Compound; Symmetry; Theory; Result
Mn1 O6 Pa1 Y1; P312, No. 149; r²SCAN+U; "ab-plane effective electron mass 16 mₑ; electron mass parallel to the c-axis 45 mₑ"
Ac1 Nb2 O7 Rb1; P4/mmm, No. 123; r²SCAN; ab-plane effective electron mass 0.38 mₑ